According to HISS + transition-state theory with r²SCAN prefactors, an O vacancy in amorphous InGaZnO4 (168-atom sample no. 4) (remark: a learned potential made the glass; not checked against measurements) has a log₁₀(D / cm² s⁻¹) in charge state +2 at 100 °C of -23.9 and a log₁₀(D / cm² s⁻¹) in charge state +2 at 200 °C of -19.0.
According to r²SCAN + transition-state theory, oxygen vacancy (V_O) in amorphous gallium zinc oxide with Ga:Zn = 1:5 (150-atom cell, configuration 7) (remark: a learned potential made the glass; not checked against measurements; corrected for the glass's own relaxation) has a base-10 logarithm of the defect diffusivity in cm²/s at 100 °C, Fermi energy at the conduction band edge, with trapping at charge 0 of -21.2, a base-10 logarithm of the defect diffusivity in cm²/s at 200 °C, Fermi energy at the conduction band edge, with trapping at charge 0 of -17.0, a base-10 logarithm of the defect diffusivity in cm²/s at 300 °C, Fermi energy at the conduction band edge, with trapping at charge 0 of -14.2 and a base-10 logarithm of the defect diffusivity in cm²/s at 400 °C, Fermi energy at the conduction band edge, with trapping at charge 0 of -12.3.